Calculated properties

At the r2SCAN+rVV10 and r2SCAN level, trigonal ordered MgTe0.8Se0.2 (P3m1, #156) shows a k²_max (thickness-shear mode) of 4.0 %, a maximum e31,f of 0.28 C/m2 and a maximum energy harvesting figure of merit of 1.2 GPa. At the r2SCAN+rVV10 level, orthorhombic La3AlS6 (Cmc21, #36) shows an energy above the hull (EAH) of 18 meV per atom, a cohesive energy per atom of 5.72 eV per atom and a ρ_calc of 4.08 g/cm³. At the r²SCAN level, trigonal AgInP2Se6 (P-31c, #163) shows a Fröhlich binding energy for holes of 29 meV and a Fröhlich binding energy for electrons of 11 meV. At the r²SCAN level, tetragonal Ba2Bi2O5 (P4/mmm, #123) (remark: has imaginary modes; may be too low, without LO-TO splitting) shows an ω_max of 651 1/cm. At the r2SCAN + SOC level, tetragonal Cu2HgO4 (I41/a, #88) (remark: The undoped crystal's own electrons and holes change the coefficient by 10 μV/K or more up to 10²⁰ per cm³ at 600 K and up to 10²¹ at 900 K, and the second set's often at heavier doping and lower temperature too. Those values, of which some even have their sign reversed, hang on the gap, and on giving electrons and holes the same relaxation time. r2SCAN usually makes a gap too narrow. HSE06 gives these bands a gap of 1.58 eV) shows a thermopower S (undoped, T = 300 K) of -425 μV/K, a thermopower S (undoped, T = 600 K) of -289 μV/K and a thermopower S (undoped, T = 900 K) of -228 μV/K. At the r2SCAN + SOC level, p-type conduction in orthorhombic Ba3B2N4 (P212121, #19) (remark: The holes are so heavy that they may hop rather than move in bands, which the calculation assumes) shows a thermoelectric power at 900 K and a carrier density of 1e+18 cm⁻³ of 821 μV/K, a thermoelectric power at 900 K and a carrier density of 1e+19 cm⁻³ of 622 μV/K, a thermoelectric power at 900 K and a carrier density of 1e+20 cm⁻³ of 424 μV/K and a thermoelectric power at 900 K and a carrier density of 1e+21 cm⁻³ of 223 μV/K. At the r²SCAN level, monoclinic Ba3Ge2N2 (P21/m, #11) shows an electrical resistivity at 300 K of 65 micro-ohm cm. According to r²SCAN, tetragonal Li2U3O7(PO4)2 (I41/amd, #141) has a static εr of 8. At the r²SCAN level, orthorhombic Al2GeO4F2 (Pnma, #62) (at T = 600 K) shows a median free path ℓ of the phonons that carry heat of 33 nm, a median group velocity of heat-carrying phonons of 4.3 km/s and a median relaxation time of heat-carrying phonons of 7.2 ps. At the r2SCAN+U+rVV10 level, CoMn2O6 (C2/m) (at 300 K) shows a lattice component of thermal conductivity (κl) of 110 W/m-K, a κ_lat without phonon-isotope scattering of 120 W/m-K, a lattice thermal conductivity including grain-boundary scattering (100 nm grains) of 54 W/m-K, a lattice thermal diffusivity of 42 mm²/s, a CV of 2.74 MJ/(m³ K) and a Cv-weighted anharmonic phonon linewidth as % of frequency of 0.32. According to r²SCAN, MgV2O6 (Amm2) has a maximum longitudinal piezoelectric coefficient e33* of 0.32 C/m2, a piezoelectric coefficient d33 maximized over crystal orientation of 7.4 pC/N, a largest piezoelectric shear constant d of 18.2 pC/N, a hydrostatic piezoelectric strain coefficient (magnitude) of 2.9 pC/N, a maximum g33 over all directions of 163 mV m/N and a (k_t²)_max of 3.3 %. According to r²SCAN, SrAc2H4S2 (I4/mmm) (at 300 K) has a lattice component of thermal conductivity (κl) of 8.2 W/m-K, a κ_lat without phonon-isotope scattering of 8.2 W/m-K, a lattice thermal conductivity including grain-boundary scattering (100 nm grains) of 4.8 W/m-K, a lattice thermal diffusivity of 5.5 mm²/s, a CV of 1.47 MJ/(m³ K) and a Cv-weighted anharmonic phonon linewidth as % of frequency of 2.2.